According to r2SCAN-D4//ωB97X-D3(BJ), the gas-phase protolysis Ru(Me-amd)2(CO)2 + CH3CH(CH3)OH → Ru(CH3CH(CH3)O)(Me-amd)(CO)2 + HMe-amd (HMe-amd: N,N'-dimethylacetamidine, Me-amd: N,N'-dimethylacetamidinate) (remark: the same calculation in ωB97M-V missed its lab check on activation energies; the saddle lies below the separated products) has a ΔH‡(298 K) relative to separated reactants on the singlet surface of 14.9 kJ mol⁻¹.